Simulation summary

orthorhombic OP3Zr4 [Cmmm, #65], +3.6% shear strain between [001] and [010] by HSE06 => density of electronic states g(E) within roughly 0.2 eV on either side of the Fermi level 0.435 states/eV per atom
tetragonal Ga2Nb3 [P4/mbm, #127] by LDA => density of electronic states g(E) within roughly 0.2 eV on either side of the Fermi level 0.396 states/eV per atom